DFT results

Within r2SCAN+U ΔSCF, scaled to measurement, Cs2BaSrI6 in P2_1/c, #14 is found to have a predicted lowest Ce³⁺ 4f → 5d excitation energy of 3.28 eV.

Within r2SCAN+rVV10, Pb5Bi21MnThTe20Se4S4 in Cm (remark: the magnetic order is undecided) is found to have a net spin moment of 0.09 μB/atom.

the (011) Gd2Zr2O7 surface in Amm2, #38 was studied in r2SCAN, where its surface formation energy equals 1.14 J/m2.

Within r2SCAN, ScTaN2 in P6_3/mmc, #194 is found to have a modulus of elasticity in shear of 211 GPa and an elastic modulus (E) of 511 GPa.

Within r2SCAN, the (010) surface of YPd5Hg4 in Cmmm is found to have a vacuum work function of 4.16 eV.

Within r2SCAN, GdZr7O15F in P1 is found to have a density ρ of 6.05 g/cm3, an energy above the convex hull of competing phases of 36 meV/atom and a cohesive energy of 7.39 eV per atom.

BiSbO2S in P-1, #2 was studied in r2SCAN+D4, where its density ρ equals 6.75 g/cm3.

Ca3GaN3 in P6_3/m, #176 was studied in r2SCAN, with faces that a learned potential relaxed and DFT didn't, where its nanoparticle formation energy ΔEf at a size of 5 nm, using slab models relaxed only with a machine-learned interatomic potential equals -0.820 eV per atom.

LiCr4N5 in P-1, #2 was studied in r2SCAN, where its density ρ equals 5.52 g/cm3, its energy above the convex hull of competing phases equals 53 meV/atom, its cohesive energy equals 4.70 eV per atom and its D(EF) equals 0.48 per eV per atom.

Within a fit to the RPA's screening (on r2SCAN's bands), GaAl3N4 in Cmcm is found to have a range-separation parameter μ of 1.37 Å⁻¹.

Within r2SCAN, ZrTaBe2Si2 in P-3m1, #164 is found to have a density ρ of 7.08 g/cm3, an energy above the convex hull of competing phases of 78 meV/atom, a cohesive energy of 5.64 eV per atom and a D(EF) of 0.27 per eV per atom.

Within HSE06, Cd11Si4O18F2 in P4mm, #99 is found to have a net spin moment of 0.00 μB/atom.

Within HSE06, Ti2Ru4SnGe in I4_1/amd, #141 is found to have a calculated energy band gap of 0.72 eV.

Within r2SCAN, the (10-11) TiWFe4Al2 surface in R3m, #160 is found to have a surface formation energy of 2.30 J/m2.

Na2ReN3 in Cmc2_1, #36 was studied in the study of doping limits (r2SCAN, against HSE06's band edges), where its p-type doping limit above the VBM equals 1.32 eV.

Within r2SCAN+rVV10, against HSE06's band edges, interstitial H in CuCd2AlTe4 in I-42m is found to have a donor ionisation energy (EC − ED) of 1.03 eV, an acceptor level above the VBM of 0.81 eV, a deepest defect level measured from the nearest band edge of 0.81 eV and a formation energy of H_i⁺ at the VBM of 1.06 eV.